Simulation summary

gas-phase adduct of GeH(OH)3 with H2O preceding protonolysis to Ge(OH)4 and H2, spin-zero state / ωB97M-V//ωB97X-D3(BJ) (remark: not checked against measurements) / ΔH_298 with respect to the isolated reactants: -32.1 kJ/mol
product complex for the gas-phase protonolysis reaction YCl3 + HI → YCl2I + HCl, spin-zero state / r2SCAN-D4//ωB97X-D3(BJ) (remark: not checked against measurements) / ΔH_298 with respect to the isolated reactants: -56.9 kJ/mol
encounter complex in the gas-phase silyl-transfer reaction between RuF5 and SiHCl3 yielding Ru(SiCl3)F4 and HF, spin multiplicity 4 / PBE0-D3(BJ)//ωB97X-D3(BJ) (remark: not checked against measurements) / ΔH_298 with respect to the isolated reactants: -71.6 kJ/mol
product complex (PC) for the abstraction RuF5(g) + CH3(g) → RuF4(g) + CH3F(g), quintet / r2SCAN-D4//ωB97X-D3(BJ) (remark: not checked against measurements) / ΔH_298 with respect to the isolated reactants: -208.8 kJ/mol
reactant complex of the gas-phase protolysis Al(CH3CH(CH3)O)(CH3)2 + CH3C(O)OH → Al(CH3C(O)O)(CH3)2 + CH3CH(CH3)OH, spin-zero state / PW6B95-D3(BJ)//ωB97X-D3(BJ) (remark: not checked against measurements) / ΔH_298 with respect to the isolated reactants: -50.7 kJ/mol
the reactant complex of the gas-phase ligand exchange RuH2Cl2 + AlH3 → RuH3Cl + AlH2Cl, triplet / PW6B95-D3(BJ)//ωB97X-D3(BJ) (remark: not checked against measurements) / ΔH_298 with respect to the isolated reactants: -86.1 kJ/mol
the reactant complex of the gas-phase reaction Hf(CH3)2Cp2 + Si(OH)(OSiH3)3 → Hf(CH3)2Cp(OH) + Si(OSiH3)3(cyclo[CHCHCHCHCH]), singlet; second reactant: a molecular model of a lone silanol; surface modeled: silica / ωB97M-V//ωB97X-D3(BJ) (remark: not checked against measurements) / ΔH_298 with respect to the isolated reactants: -31.8 kJ/mol
reactant complex (RC) for the ligand-exchange reaction NiCl2 + SiH2I2 → NiClI + SiH2ClI in the gas phase, triplet spin state / ωB97M-V//ωB97X-D3(BJ) (remark: not checked against measurements) / ΔH_298 with respect to the isolated reactants: -52.4 kJ/mol
TiI4·CH3C(O)OH adduct preceding gas-phase protolysis to Ti(CH3C(O)O)I3 and HI, spin-zero state / r2SCAN-D4//ωB97X-D3(BJ) (remark: not checked against measurements) / ΔH_298 with respect to the isolated reactants: -41.4 kJ/mol
product complex (PC) for the ligand exchange Mo(CH3)3Cl2(g) + Al(CH3)3(g) → Mo(CH3)4Cl(g) + Al(CH3)2Cl(g), spin-1/2 state / r2SCAN-D4//ωB97X-D3(BJ) (remark: not checked against measurements) / ΔH_298 with respect to the isolated reactants: -85.8 kJ/mol
gas-phase adduct of In(OH)2Cl with H2O preceding protonolysis to In(OH)3 and HCl, spin-zero state / PW6B95-D3(BJ)//ωB97X-D3(BJ) (remark: not checked against measurements) / ΔH_298 with respect to the isolated reactants: -67.4 kJ/mol
reactant complex of the gas-phase abstraction Ir(EtCp)(CO)2 + H → Ir(cyclo[C(CHCH3)CHCHCHCH])(CO)2 + H2, spin-1/2 state / PW6B95-D3(BJ)//ωB97X-D3(BJ) (remark: not checked against measurements) / ΔH_298 with respect to the isolated reactants: -105.6 kJ/mol
product complex (PC) for the ligand exchange SiH2F2(g) + AlH3(g) → SiH3F(g) + AlH2F(g), spin-zero state / PBE0-D3(BJ)//ωB97X-D3(BJ) (remark: not checked against measurements) / ΔH_298 with respect to the isolated reactants: -87.7 kJ/mol
the reactant complex of the gas-phase protolysis Ru(CH3O)F4 + CH3OH → Ru(CH3O)2F3 + HF, quartet / PW6B95-D3(BJ)//ωB97X-D3(BJ) (remark: not checked against measurements) / ΔH_298 with respect to the isolated reactants: -123.9 kJ/mol
product complex of the gas-phase silylation NbH3Cp2 + SiH4 → NbH3(SiH3)Cp + CpH, spin-zero state / PBE0-D3(BJ)//ωB97X-D3(BJ) (remark: not checked against measurements) / ΔH_298 with respect to the isolated reactants: 41.4 kJ/mol
reactant complex of the gas-phase abstraction Ta((CH3)3CN)(N(CH3)2)3 + OH → Ta(CH3C(CH2)(CH3)N)(N(CH3)2)3 + H2O, spin-1/2 state / ωB97M-V//ωB97X-D3(BJ) (remark: not checked against measurements) / ΔH_298 with respect to the isolated reactants: -209.0 kJ/mol
reactant complex (RC) for the ligand-exchange reaction MoH2Cl3 + AlH3 → MoH3Cl2 + AlH2Cl in the gas phase, spin-1/2 state / PW6B95-D3(BJ)//ωB97X-D3(BJ) (remark: not checked against measurements) / ΔH_298 with respect to the isolated reactants: -93.4 kJ/mol
product complex of the gas-phase abstraction Co(tmeda)Cl2 + OH → Co(CH3N(CH3)CH2CHN(CH3)CH3)Cl2 + H2O, triplet; tmeda: tetramethylethylenediamine / ωB97M-V//ωB97X-D3(BJ) (remark: not checked against measurements; spin-contaminated) / ΔH_298 with respect to the isolated reactants: -148.9 kJ/mol
an intermediate of the gas-phase ligand exchange MnCp2 + Al(CH3)3 → Mn(CH3)Cp + Al(CH3)2Cp, sextet, with both the old and the new bonds / r2SCAN-D4//ωB97X-D3(BJ) (remark: not checked against measurements; a ground state's spin is unsure) / ΔH_298 with respect to the isolated reactants: -52.5 kJ/mol
the reactant complex of the gas-phase ligand exchange Sn(CH3)4 + AlCl3 → Sn(CH3)3Cl + Al(CH3)Cl2, singlet / PBE0-D3(BJ)//ωB97X-D3(BJ) (remark: not checked against measurements) / ΔH_298 with respect to the isolated reactants: -51.6 kJ/mol
product complex (PC) for the ligand exchange InHCl2(g) + SiH4(g) → InH2Cl(g) + SiH3Cl(g), spin-zero state / PW6B95-D3(BJ)//ωB97X-D3(BJ) (remark: not checked against measurements) / ΔH_298 with respect to the isolated reactants: -6.1 kJ/mol
product complex of the gas-phase ligand exchange BBr3 + Al(N(CH3)2)3 → BBr2N(CH3)2 + Al(N(CH3)2)2Br, spin-zero state / PBE0-D3(BJ)//ωB97X-D3(BJ) (remark: not checked against measurements) / ΔH_298 with respect to the isolated reactants: -311.7 kJ/mol
the product complex of the gas-phase silylation Ta((CH3)3CN)(N(CH3)2)3 + SiH2Cl2 → Ta((CH3)3CN)(N(CH3)2)2(SiHCl2) + HN(CH3)2, singlet / r2SCAN-D4//ωB97X-D3(BJ) (remark: not checked against measurements) / ΔH_298 with respect to the isolated reactants: -22.7 kJ/mol
gas-phase adduct of Hf(OH)3Cl with H2O preceding protonolysis to Hf(OH)4 and HCl, spin-zero state / PW6B95-D3(BJ)//ωB97X-D3(BJ) (remark: not checked against measurements) / ΔH_298 with respect to the isolated reactants: -52.2 kJ/mol